We ran r2SCAN on HSE06 geometries on S on a lattice site complexed with S on a lattice site in cubic diamond (carbon) (charge -1, spin 1/2, about Cs symmetry, nucleus: C with 4 C at 1.54 to 1.56 Å, 3.97 Å from the atom with the most spin) (remark: in a test radical the isotropic part was over 25% off the all-electron value) and found that its A_iso(¹³C) is 24.5 MHz and its axial component b of the carbon-13 hyperfine tensor (A∥ = a + 2b) is 1.98 MHz.

We ran HSE06 on a P atom occupying a C lattice site complexed with a Be atom occupying a Si lattice site in 4H-carborundum (4H polytype, charge 0, spin 1/2, on the hexagonal site of Si and the quasi-cubic site of C, about C1 symmetry, nucleus: C with 1 Be at 1.85 Å and 3 Si at 1.86 to 1.88 Å, 2.91 Å from the atom with the most spin) and found that its A_iso(¹³C) is 36.6 MHz, its axial component b of the carbon-13 hyperfine tensor (A∥ = a + 2b) is 18.5 MHz, its spin density integrated over the atom's Voronoi cell is 0.183 electrons, its s-orbital spin population in the atom's PAW sphere is 0.008 electrons and its l = 1 component of the spin population in the atom's PAW sphere is 0.104 electrons.